Simulation summary

r²SCAN predicts that Ru5Ir (space group Cm) has a ΔHf of -0.03 eV per atom.
r²SCAN predicts that AuBa2Si3 (space group Fmmm, orthorhombic) has a ΔHf of -0.66 eV per atom.